Simulation summary

HSE06 ΔSCF gives an O atom (bonded to 2 Si at 1.64 Å with an angle of 144°; 4.1 Å from the defect's centre; 0.1 Å into the Si from the interface) at a Si dangling bond (backed by three Si) (charge 0; spin moment 1 μB; 0.6 Å into the Si from the interface) in a stack of HfSiO4 on Si(001) (remark: atoms' shifts narrowly missed their lab check; one small model of the interface; the mean of any spin-split line) a ΔE_B(O 1s) relative to the same atom in the defect-free system of 0.01 eV.